First-principles data

Compound; Space group; Case; Method; Remark; Result
CdSiSr; F-43m; -; r2SCAN+rVV10; -; net moment 0.00 μB per atom
F8GeV; Pmna; -; r2SCAN+U+rVV10; -; "shear modulus 23 GPa; Young's modulus 56 GPa"
Ba2O6PbTi; Pmc2_1; -; r²SCAN; -; bulk modulus 112 GPa
O2Pr2Se; P-3m1; temperature: 300; r2SCAN+rVV10; -; "lattice thermal conductivity in its best direction at 300 K by the Boltzmann equation in r2SCAN 16.52 W/(m K); mean lattice thermal conductivity with one isotope of each element at 300 K by the Boltzmann equation in r2SCAN 15.24 W/(m K); share of the heat-carrying phonons' scattering that is by four-phonon collisions at 300 K by the Boltzmann equation in r2SCAN 5.0 %; free path beyond which half of the heat is carried at 300 K by the Boltzmann equation in r2SCAN 52.3 nm; lattice thermal conductivity along a at 300 K by the Boltzmann equation in r2SCAN 16.52 W/(m K); lattice thermal conductivity along b at 300 K by the Boltzmann equation in r2SCAN 16.52 W/(m K)"
AsGaGe; P3m1; -; r2SCAN+rVV10; -; "density 5.32 g/cm³; energy above competing phases 29 meV/atom; cohesive energy 3.65 eV/atom"
Mn2CoB; Pnma; -; r²SCAN; -; "largest atomic moment 3.03 μB; magnetisation 0.35 T; size of the spin polarisation at Fermi level 20 %; lead of parallel spins over the best other order -14 meV per magnetic atom"
(11-20)-oriented Cd4STe3 surface; P3m1; -; r²SCAN; -; surface energy 0.21 J/m²
NiCr2O7; I41/a; -; r2SCAN+U; the magnetic order is undecided; net moment 0.20 μB per atom